Computed values

When migration of the C_{O}–V_{O} pair in theta-aluminum oxide (path: the lowest for long-range travel along one line, charge 0) is calculated with DFT (PBEsol) (remark: depends on the cell's size; not checked against measurements), the minimum eigenvalue of ΔP_ij = P_ij(saddle) − ⟨P_ij(ground state)⟩, averaged over orientations, P being the elastic dipole tensor (positive for expansion) is -38.2 eV, the ΔP_2 (ΔP_1 ≤ ΔP_2 ≤ ΔP_3), principal values of the saddle-point elastic dipole minus the orientation-averaged ground-state dipole, positive = expansive is 1.1 eV and the largest eigenvalue of ΔP_ij = P_ij(saddle) − ⟨P_ij(ground state)⟩ averaged over orientations (positive for lattice expansion) is 51.9 eV.